DFT results

## clean W(110), reaction Hf(NMe2)4 → C8H23HfN4* + H* (by C-H scission; Hf(NMe2)4 = tetrakis(dimethylamido)hafnium) at a full inhibitor layer of (3-aminopropyl)triethoxysilane (bound by APTES → SiC7H18NO2* + C2H5O*; 1.3 per nm²), less one molecule per cell,, supercell area of 1.48 nm²
optB88-vdW//r²SCAN+rVV10 results
remark: not checked against measurements; an unconfirmed saddle
apparent activation energy relative to the separated reactants: -1.52 eV
activation barrier relative to the adsorbed state: 0.66 eV
inhibitor-induced shift in transition-state energy (inhibited minus uninhibited surface, each at its best site): 1.40 eV

## amorphous HfO2 slab terminated by 6.7 F per nm², reaction HfCp(NMe2)3 → Hf(C5H5)(NMe2)2* + NMe2* (HfCp(NMe2)3 = (cyclopentadienyl)tris(dimethylamido)hafnium), supercell area of 1.19 nm²
r²SCAN+rVV10 results
remark: not checked against measurements; one patch of a glass that a learned potential made; the slab has a lower form
energy change from isolated reactants to adsorbed products, surface annealed: -2.50 eV

## amorphous SiO2 with 4.1×10¹⁴ OH/cm², TiBr4 adsorbed on a full inhibitor layer of (dimethylamino)trimethylsilane (bound by SiMe3(NMe2) + H* → SiC3H9* + C2H7N; 2.8 per nm²), supercell area of 1.45 nm²
ωB97M-V//r²SCAN+rVV10 results
remark: not checked against measurements; one patch of a glass that a learned potential made; the slab has a lower form
adsorption energy for molecular (undissociated) adsorption, negative if favorable: -0.56 eV

## bare Co(0001), reaction [C4H9O3P]H* + Ru(EtCp)2 → [C4H9O3P]Ru(EtCp)* + EtCpH (Ru(EtCp)2 = bis(ethylcyclopentadienyl)ruthenium) at a full inhibitor layer of butylphosphonic acid (bound by BuPO3H2 → PC4H10O3* + ½ H2; 5.4 per nm²), 1.47 nm² cell, gas at 10 Pa
transition-state theory on optB88-vdW//r²SCAN+rVV10 results
remark: not checked against measurements; from a constrained structure, not a true saddle; the final products' energy is unknown; with estimated vibrations
log10 of net reaction events per site per second at 150 °C, disregarding competing reactions: -86.4
log10 of net reaction events per site per second at 250 °C, disregarding competing reactions: -70.2
log10 of net reaction events per site per second at 350 °C, disregarding competing reactions: -59.1

## clean Mo(110), reaction MoO2Cl2 → MoOCl2* + O* at a full inhibitor layer of hexanethiol (bound by HexSH → C6H13S* + ½ H2; 5.9 per nm²), less one molecule per cell,, supercell area of 1.54 nm²
r²SCAN+rVV10 results
remark: not checked against measurements; the inhibitors move aside, over an unknown barrier; the reference layer relaxed to a lower form; the top may be a constrained point on the way into the layer
apparent activation energy relative to the separated reactants: -0.40 eV
inhibitor-induced shift in transition-state energy (inhibited minus uninhibited surface, each at its best site): 4.76 eV

## clean TiN(100), reaction Ru(tmm)(CO)3 → Ru(tmm)(CO)2* + CO* (Ru(tmm)(CO)3 = tricarbonyl(trimethylenemethane)ruthenium) at a full inhibitor layer of (dimethylamino)dimethyl(octyl)silane (bound by SiMe2(nOct)(NMe2) → SiC12H28N* + ½ H2; 1.1 per nm²), in-plane cell area 1.78 nm², pressure of the gas 10 Pa
transition-state theory on rev-vdW-DF2//r²SCAN+rVV10 results
remark: not checked against measurements; from a constrained structure, not a true saddle; other bonds change too; the top may be a constrained point on the way into the layer; with estimated vibrations
kB T² d ln k/dT for the reaction from the adsorbed state at 250 °C: 1.00 eV
log10 of the first-order rate constant for reaction of the adsorbed species, in s⁻¹, at 250 °C: 1.6
log10 kr (reverse reaction, kr in s⁻¹) at 250 °C: 1.6
log10 of forward reaction events per site per second at 250 °C, disregarding the reverse reaction: -8.7

## clean Pt(111), HfCl4 adsorbed on a full inhibitor layer of butylphosphonic acid (bound by BuPO3H2 → PC4H10O3* + ½ H2; 4.8 per nm²), supercell area of 1.67 nm²
transition-state theory on optB88-vdW//r²SCAN+rVV10 results
remark: not checked against measurements; with estimated vibrations
Arrhenius parameter Ea of molecular desorption at 250 °C: 0.88 eV
log10 of the molecular desorption rate constant in s⁻¹ at 150 °C: 6.6
log10 of the molecular desorption rate constant in s⁻¹ at 250 °C: 8.7
log10 of the molecular desorption rate constant in s⁻¹ at 350 °C: 10.0

## Co native oxide surface model: wurtzite CoO(0001), 5.7 OH/nm², all bridging, HfCl4 adsorbed on a full inhibitor layer of (dimethylamino)trimethylsilane (bound by SiMe3(NMe2) + H* → SiC3H9* + C2H7N; 2.8 per nm²), less one molecule per cell,, in-plane cell area 1.40 nm², pressure of the gas 10 Pa
transition-state theory on HSE06-D3(BJ)//r²SCAN+rVV10 results
remark: not checked against measurements; with estimated vibrations
log10 of the equilibrium site occupancy (fraction of sites) by the intact molecule at 250 °C, neglecting reactions: 0.0

## clean Cu(111), tris(dimethylamino)silane adsorbed on a full inhibitor layer of butanethiol (bound by BuSH → C4H9S* + ½ H2; 6.1 per nm²), supercell area of 1.48 nm²
optB88-vdW//r²SCAN+rVV10 results
remark: not checked against measurements
adsorption energy for molecular (undissociated) adsorption, negative if favorable: -0.64 eV

## amorphous MoO3 with 4.1 OH per nm² (a model of molybdenum's native oxide), reaction [C2H5O]* + MoO2Cl2 → Cl* + [C2H5O]MoO2Cl at a full inhibitor layer of ethanol (bound by EtOH + OH* → C2H5O* + H2O; 3.4 per nm²), less one molecule per cell,, 1.46 nm² cell, gas at 10 Pa
transition-state theory on ωB97M-V//r²SCAN+rVV10 results
remark: not checked against measurements; from a constrained structure, not a true saddle; one patch of a glass that a learned potential made; the constraint may raise the top; the products lie above the transition state; with estimated vibrations
kB T² d ln k/dT for the reaction from the adsorbed state at 400 °C: 0.18 eV
log10 of the first-order rate constant for reaction of the adsorbed species, in s⁻¹, at 400 °C: 11.9
log10 of the reactive uptake coefficient at 400 °C: -1.2

## Ge(100)-(2×1), with one H on each dimer atom, reaction PH2(tBu) → PH(tBu)* + H* (PH2(tBu) = (tert-butyl)phosphine), 1.28 nm² cell
r²SCAN+rVV10 results
remark: not checked against measurements
E(adsorbed products) − E(separated reactants): -0.37 eV

## clean Ru(0001), reaction Rh(acac)3 → C15H20O6Rh* + H* (by C-H scission; Rh(acac)3 = tris(acetylacetonato)rhodium) at a full inhibitor layer of (dimethylamino)trimethylsilane (bound by SiMe3(NMe2) → SiC5H14N* + ½ H2; 1.9 per nm²), less one molecule per cell,, supercell area of 1.57 nm²
optB88-vdW//r²SCAN+rVV10 results
remark: not checked against measurements; a higher saddle may lie on the way; an unconfirmed saddle
apparent activation energy relative to the separated reactants: -1.36 eV
activation barrier relative to the adsorbed state: 0.27 eV
inhibitor-induced shift in transition-state energy (inhibited minus uninhibited surface, each at its best site): 1.15 eV

## amorphous Al2O3 with 7.2×10¹⁴ OH/cm², bis(acetylacetonato)dicarbonylruthenium adsorbed, supercell area of 2.22 nm²
optB88-vdW//r²SCAN+rVV10 results
remark: not checked against measurements; one patch of a glass that a learned potential made; the slab has a lower form
adsorption energy for molecular (undissociated) adsorption, negative if favorable: -1.66 eV

## β-Si3N4(0001) with 6.0 OH and 6.0 NH per nm², carrying the product of O-H* + Mo(PhEt)2 → O-Mo(PhEt)(PhEt·H)*, reaction Mo(PhEt)(PhEt·H)* + H2 → MoH(PhEt)(PhEt·H)* + H* (with that H on an atom that held the fragment), 1.50 nm² cell, gas at 10 Pa
transition-state theory on rev-vdW-DF2//r²SCAN+rVV10 results
remark: not checked against measurements; a lower path may exist; a product has no bond to the surface, and might desorb; other bonds change too; the reference surface relaxed to a lower form; the slab has a lower form; the surface rearranged as it relaxed
log10 kr (reverse reaction, kr in s⁻¹) at 250 °C: 1.1